- amorphous-phase GeSe$_{2}$, one CO molecule, at one cell's lowest site, centred 3.29 Å from the nearest atom of the undisturbed glass, closest contact C to Se 3.41 Å, at rest: r2SCAN+rVV10 (remark: a learned potential made the glass) harmonic wavenumber of the guest with the glass held still (highest mode) 2150 cm-1, harmonic wavenumber of the guest with the glass held still (2nd highest mode) 160 cm-1, harmonic wavenumber of the guest with the glass held still (3rd highest mode) 100 cm-1, harmonic wavenumber of the guest with the glass held still (4th highest mode) 90 cm-1, harmonic wavenumber of the guest with the glass held still (5th highest mode) 60 cm-1, harmonic wavenumber of the guest with the glass held still (6th highest mode) 50 cm-1